DFT results

According to GGA-PBEsol, the (010) surface of Ga2Al2PSb3 [Cm] (6.3 Å film) has a theoretical band-gap energy of 0.00 eV.
At the PET-OMAD-S (machine-learned potential) level, Cd substituting for In in TaRu2In [P4/mmm] (1 in 8) shows a substitutional energy of 0.34 eV.
At the MS-B86bl level, Ga₃SiCP₃ [Pm] shows a reciprocal of the direction-averaged inverse hole effective mass of 0.330 m_e.
According to GGA-PBEsol, BeCdSe₂ [Pmn2₁] (remark: doubtful) has a reciprocal of the direction-averaged inverse hole effective mass of 0.714 m_e.